Calculated properties

[r²SCAN] ScCu4Ag in F-43m: enthalpy of formation = -0.21 eV atom⁻¹
[r²SCAN] ZrPt5Al in P4/mmm: enthalpy of formation = -1.01 eV atom⁻¹
[r²SCAN] Ge3SiO in P3: enthalpy of formation = -0.80 eV atom⁻¹
[SCAN] Li6Nb7O14 in P63/m: enthalpy of formation = -2.64 eV atom⁻¹
[r²SCAN] Ta6Nb2PbSnB8 in Imm2: enthalpy of formation = -0.70 eV atom⁻¹
[r²SCAN] Zr19Te20 in R3m: enthalpy of formation = -1.02 eV atom⁻¹
[r²SCAN] Ca8In2O11 in C2/m: enthalpy of formation = -2.88 eV atom⁻¹
[r²SCAN] NiHg in Pm-3m: enthalpy of formation = 0.23 eV atom⁻¹
[PBEsol] Zr2InC MAX phase: enthalpy of formation = -0.78 eV atom⁻¹
[r²SCAN] Mg3BiN in P63/mmc: enthalpy of formation = -0.64 eV atom⁻¹
[r2SCAN+rVV10] TlScTe2 in R-3m: enthalpy of formation = -1.08 eV atom⁻¹
[r²SCAN] SnTe3 in P21: enthalpy of formation = -0.08 eV atom⁻¹